Compound; Space group; Theory; Remark; Formation energy referenced to the Cmcm phases of BaLuCuS3 and BaLuAgS3 [meV atom⁻¹]
Ba2Lu2CuAgS6; Amm2; PBEsol+U; doubtful: it includes the strain energy of another functional's geometry; 1.264